r2SCAN meta-GGA run on Mo-doped Rh Σ5 (310)[001] symmetric tilt grain boundary (fcc), segregation site: most compressed Rh, boundary area per solute atom = 0.91 nm² (remark: this method missed its lab check) finished: energy change on moving the solute from a substitutional site in bulk Rh to the segregation site = -0.21 eV